Simulation summary

According to PBEsol (partly with r2SCAN force constants) + T-matrix and Boltzmann transport, a zirconium-for-indium substitution (Zr_In) in zinc-blende InP (net charge +1 per defect, number density 1 x 10^20/cm^3, scattering by free charge carriers excluded) (remark: the same calculation in r2SCAN missed its lab check on dopants that give free carriers; the defect's scattering is probably a little low) has a relative decrease in lattice thermal conductivity κL at 300 K of 55 % and an additional thermal resistivity at 300 K of 24 m K/kW.
According to HSE06 (partly with r2SCAN force constants) + T-matrix and Boltzmann transport, a niobium-for-magnesium substitution (Nb_Mg) in rock-salt MgO (neutral charge state, spin moment 3 μB, defect density 1×10²⁰ cm⁻³) (remark: the same calculation in r2SCAN missed its lab check; leaves out scattering by the defect's spin or reorientation) has a relative decrease in lattice thermal conductivity κL at 300 K of 25 % and an additional thermal resistivity at 300 K of 6.0 m K/kW.
According to PBEsol (partly with r2SCAN force constants) + T-matrix and Boltzmann transport, a gallium-for-zirconium substitution (Ga_Zr) in monoclinic ZrO2 (q = -1, defect density 1×10²⁰ cm⁻³, without phonon-carrier scattering, orientational average) (remark: the same calculation in r2SCAN missed its lab check on dopants that give free carriers; the defect's scattering is probably a little low; the host's anharmonic force constants fit less well than usual) has a relative decrease in lattice thermal conductivity κL at 300 K of 14 % and an additional thermal resistivity at 300 K of 15 m K/kW.
At the HSE06 (partly with r2SCAN force constants) + T-matrix and Boltzmann transport level, lithium at an interstitial site (Li_i) in 4H-SiC (4H polytype, +1 charge state, defect concentration 1×10²⁰ cm⁻³, free-carrier scattering neglected, directionally averaged) (remark: the same calculation in r2SCAN missed its lab check on dopants that give free carriers; the defect's scattering is probably a little low) shows a relative decrease in lattice thermal conductivity κL at 300 K of 19 % and an additional thermal resistivity at 300 K of 0.49 m K/kW.
According to PBEsol (partly with r2SCAN force constants) + T-matrix and Boltzmann transport, a copper-for-gallium substitution (Cu_Ga) in zinc-blende GaP (net charge -2 per defect, number density 1 x 10^20/cm^3, scattering by free charge carriers excluded) (remark: the same calculation in r2SCAN missed its lab check on dopants that give free carriers; the defect's scattering is probably a little low; the change in the bonds probably reaches beyond the atoms calculated) has a relative decrease in lattice thermal conductivity κL at 300 K of 20 % and an additional thermal resistivity at 300 K of 2.6 m K/kW.
According to r2SCAN + T-matrix and Boltzmann transport, a zinc-for-aluminum substitution (Zn_Al) in zinc-blende AlP (net charge -1 per defect, number density 1 x 10^20/cm^3, scattering by free charge carriers excluded) (remark: this method missed its lab check on dopants that give free carriers; the defect's scattering is probably a little low) has a relative decrease in lattice thermal conductivity κL at 300 K of 47 % and an additional thermal resistivity at 300 K of 8.4 m K/kW.
According to r2SCAN + T-matrix and Boltzmann transport, As on C's site in C in Fd-3m (charge +1, no free-carrier scattering, 1e20 defects/cm³) (remark: this method missed its lab check on dopants that give free carriers) has a relative decrease in lattice thermal conductivity κL at 300 K of 75 % and an additional thermal resistivity at 300 K of 1.3 m K/kW.
According to r2SCAN + T-matrix and Boltzmann transport, a tin-for-zinc substitution (Sn_Zn) in zincite (ZnO) (q = +2, defect density 1×10²⁰ cm⁻³, without phonon-carrier scattering, orientational average) (remark: this method missed its lab check on dopants that give free carriers; the defect's scattering is probably a little low; the change in the bonds probably reaches beyond the atoms calculated) has a relative decrease in lattice thermal conductivity κL at 300 K of 32 % and an additional thermal resistivity at 300 K of 9.8 m K/kW.
According to PBEsol (partly with r2SCAN force constants) + T-matrix and Boltzmann transport, Si on As's site in zinc-blende GaAs in F-43m (charge -1, no free-carrier scattering, 1e20 defects/cm³) (remark: the same calculation in r2SCAN missed its lab check on dopants that give free carriers; the defect's scattering is probably a little low) has a relative decrease in lattice thermal conductivity κL at 300 K of 13 % and an additional thermal resistivity at 300 K of 4.2 m K/kW.
According to r2SCAN + T-matrix and Boltzmann transport, a molybdenum-for-indium substitution (Mo_In) in bixbyite In2O3 in Ia-3 (In site with C2 symmetry, charge state +3, free-carrier scattering neglected, defect concentration 1 × 10²⁰ cm⁻³) (remark: this method missed its lab check on dopants that give free carriers; the defect's scattering is probably a little low) has a relative decrease in lattice thermal conductivity κL at 300 K of 18 % and an additional thermal resistivity at 300 K of 17 m K/kW.
According to HSE06 (partly with r2SCAN force constants) + T-matrix and Boltzmann transport, molybdenum on a lattice site (Mo_Si) in c-Si (neutral charge state, spin moment 2 μB, defect density 1×10²⁰ cm⁻³) (remark: the same calculation in r2SCAN missed its lab check; leaves out scattering by the defect's spin or reorientation; from a small supercell, whose images affect the defect strongly) has a relative decrease in lattice thermal conductivity κL at 300 K of 57 % and an additional thermal resistivity at 300 K of 7.7 m K/kW.
At the HSE06 (partly with r2SCAN force constants) + T-matrix and Boltzmann transport level, erbium incorporated on the indium sublattice in ZnInGaO<sub>4</sub> in R3m (ordered model, neutral, 1e20 defects/cm³, averaged over directions) (remark: the same calculation in r2SCAN missed its lab check; the real, disordered material conducts heat much less well; probably a little high, from the phonon mesh) shows a relative decrease in lattice thermal conductivity κL at 300 K of 11 % and an additional thermal resistivity at 300 K of 4.9 m K/kW.
At the PBEsol (partly with r2SCAN force constants) + T-matrix and Boltzmann transport level, nickel at an interstitial site (Ni_i) in alpha-Al2O3 (1 × 10^20 defects per cm^3, each with charge +2 and 2 unpaired electrons, no scattering by free carriers, mean over crystal directions) (remark: the same calculation in r2SCAN missed its lab check on dopants that give free carriers; the defect's scattering is probably a little low; leaves out scattering by the defect's spin or reorientation) shows a relative decrease in lattice thermal conductivity κL at 300 K of 22 % and an additional thermal resistivity at 300 K of 8.0 m K/kW.
According to HSE06 (partly with r2SCAN force constants) + T-matrix and Boltzmann transport, a gallium-for-tin substitution (Ga_Sn) in cassiterite (SnO2) (q = -1, defect density 1×10²⁰ cm⁻³, without phonon-carrier scattering, orientational average) (remark: the same calculation in r2SCAN missed its lab check on dopants that give free carriers; the defect's scattering is probably a little low) has a relative decrease in lattice thermal conductivity κL at 300 K of 8.1 % and an additional thermal resistivity at 300 K of 1.8 m K/kW.
According to HSE06 (partly with r2SCAN force constants) + T-matrix and Boltzmann transport, an indium-for-boron substitution (In_B) in cubic BN (neutral, defect concentration 1 × 10²⁰ cm⁻³) (remark: the same calculation in r2SCAN missed its lab check; from a small supercell, whose images affect the defect strongly) has a relative decrease in lattice thermal conductivity κL at 300 K of 65 % and an additional thermal resistivity at 300 K of 2.0 m K/kW.
At the HSE06 (partly with r2SCAN force constants) + T-matrix and Boltzmann transport level, a hydrogen-for-nitrogen substitution (H_N) in wurtzite AlN in P63mc (q = +2, defect density 1×10²⁰ cm⁻³, without phonon-carrier scattering, orientational average) (remark: the same calculation in r2SCAN missed its lab check on dopants that give free carriers; the defect's scattering is probably a little low) shows a relative decrease in lattice thermal conductivity κL at 300 K of 52 % and an additional thermal resistivity at 300 K of 3.2 m K/kW.
At the r2SCAN + T-matrix and Boltzmann transport level, a tin-for-indium substitution (Sn_In) in ZB InAs (net charge +1 per defect, number density 1 x 10^20/cm^3, scattering by free charge carriers excluded) (remark: this method missed its lab check on dopants that give free carriers; the defect's scattering is probably a little low; the host's gap nearly or wholly closes in this functional) shows a relative decrease in lattice thermal conductivity κL at 300 K of 8.4 % and an additional thermal resistivity at 300 K of 3.8 m K/kW.
According to r2SCAN + T-matrix and Boltzmann transport, a magnesium-for-zinc substitution (Mg_Zn) in zinc-blende ZnSe in F-43m (neutral, defect concentration 1 × 10²⁰ cm⁻³) (remark: this method missed its lab check) has a relative decrease in lattice thermal conductivity κL at 300 K of 8.6 % and an additional thermal resistivity at 300 K of 5.2 m K/kW.
According to PBEsol (partly with r2SCAN force constants) + T-matrix and Boltzmann transport, Sn on Ge's site in zinc-blende GeSi in F-43m (ordered model, neutral, 1e20 defects/cm³) (remark: the same calculation in r2SCAN missed its lab check; the real, disordered material conducts heat much less well) has a relative decrease in lattice thermal conductivity κL at 300 K of 41 % and an additional thermal resistivity at 300 K of 6.3 m K/kW.
At the HSE06 (partly with r2SCAN force constants) + T-matrix and Boltzmann transport level, Cl on O's site in wurtzite BeO in P63mc (charge +1, no free-carrier scattering, 1e20 defects/cm³, averaged over directions) (remark: the same calculation in r2SCAN missed its lab check on dopants that give free carriers; the defect's scattering is probably a little low) shows a relative decrease in lattice thermal conductivity κL at 300 K of 46 % and an additional thermal resistivity at 300 K of 2.2 m K/kW.
According to r2SCAN + T-matrix and Boltzmann transport, silicon at an interstitial site (Si_i) in wurtzite GaN in P63mc (q = +4, defect density 1×10²⁰ cm⁻³, without phonon-carrier scattering, orientational average) (remark: this method missed its lab check on dopants that give free carriers; the defect's scattering is probably a little low) has a relative decrease in lattice thermal conductivity κL at 300 K of 67 % and an additional thermal resistivity at 300 K of 8.5 m K/kW.
According to HSE06 (partly with r2SCAN force constants) + T-matrix and Boltzmann transport, iron at an interstitial site (Fe_i) in m-HfO2 (1 × 10^20 defects per cm^3, each with charge +3 and 3 unpaired electrons, no scattering by free carriers, mean over crystal directions) (remark: the same calculation in r2SCAN missed its lab check on dopants that give free carriers; the defect's scattering is probably a little low; leaves out scattering by the defect's spin or reorientation; the host's anharmonic force constants fit less well than usual) has a relative decrease in lattice thermal conductivity κL at 300 K of 21 % and an additional thermal resistivity at 300 K of 20 m K/kW.
According to r2SCAN + T-matrix and Boltzmann transport, sodium at an interstitial site (Na_i) in diamond-cubic Ge (net charge +1 per defect, number density 1 x 10^20/cm^3, scattering by free charge carriers excluded) (remark: this method missed its lab check on dopants that give free carriers) has a relative decrease in lattice thermal conductivity κL at 300 K of 22 % and an additional thermal resistivity at 300 K of 4.7 m K/kW.
According to r2SCAN + T-matrix and Boltzmann transport, an indium-for-silicon substitution (In_Si) in beta-Si3N4 in P63/m (orientationally averaged, 1×10²⁰ cm⁻³ defects in the -3 charge state, In displaced on relaxation into an interstitial–vacancy-like pair, without phonon–carrier scattering) (remark: this method missed its lab check on dopants that give free carriers; the defect's scattering is probably a little low; this method makes the pure crystal's conductivity far too high; a defect's relative effect may be much too large) has a relative decrease in lattice thermal conductivity κL at 300 K of 71 %.
According to HSE06 (partly with r2SCAN force constants) + T-matrix and Boltzmann transport, a tin-for-aluminum substitution (Sn_Al) in zinc-blende AlAs in F-43m (net charge +1 per defect, number density 1 x 10^20/cm^3, scattering by free charge carriers excluded) (remark: the same calculation in r2SCAN missed its lab check on dopants that give free carriers; the defect's scattering is probably a little low) has a relative decrease in lattice thermal conductivity κL at 300 K of 60 % and an additional thermal resistivity at 300 K of 15 m K/kW.
At the PBEsol (partly with r2SCAN force constants) + T-matrix and Boltzmann transport level, iron at an interstitial site (Fe_i) in α-Ga2O3 (1 × 10^20 defects per cm^3, each with charge +2 and 4 unpaired electrons, no scattering by free carriers, mean over crystal directions) (remark: the same calculation in r2SCAN missed its lab check on dopants that give free carriers; the defect's scattering is probably a little low; leaves out scattering by the defect's spin or reorientation) shows a relative decrease in lattice thermal conductivity κL at 300 K of 24 % and an additional thermal resistivity at 300 K of 21 m K/kW.
At the HSE06 (partly with r2SCAN force constants) + T-matrix and Boltzmann transport level, iron at an interstitial site (Fe_i) in cubic BAs (neutral charge state, spin moment 2 μB, defect density 1×10²⁰ cm⁻³) (remark: the same calculation in r2SCAN missed its lab check; leaves out scattering by the defect's spin or reorientation; from a small supercell, whose images affect the defect strongly) shows a relative decrease in lattice thermal conductivity κL at 300 K of 91 % and an additional thermal resistivity at 300 K of 6.0 m K/kW.